DFT results

AuPtZn (Amm2); r2SCAN meta-GGA; lightness in the CIE L*a*b* color space 80; CIELAB a* 2; color parameter b* 5; CIELAB chroma C* 6
EuLi4N2 (I4_1/amd); r2SCAN meta-GGA; reflectance trough wavelength 550 nm; reflectance R(λ_dip) 17 %
CaO6SeV (P-31c); r²SCAN shifted to the HSE06 gap; E_onset (direct absorption, α = 1/μm) 2.83 eV; calculated onset energy in excess of the band gap E_g 0.01 eV; E_onset (direct absorption, α = 10/μm) 3.08 eV; α_direct at λ = 589 nm 0.00 per μm; ideal solar cell efficiency for a 0.5 μm thick absorber with direct absorption only 6.5 %
FeIrNi14 (Amm2); r2SCAN meta-GGA; iron 3d density of states at the Fermi energy per eV per iron atom 0.46; nickel 3d density of states at the Fermi energy per eV per nickel atom 0.99; iridium 5d density of states at the Fermi energy per eV per iridium atom 0.59